Computed values

crystal & symmetry & system & functional & average DOS within approximately ±0.4 eV of the Fermi level [states/eV per atom] \\
\hline
hafnium germanide (Hf2Ge) & No. 140 & Hf-site Ti, sublattice concentration 1/16 & r²SCAN & 0.398 \\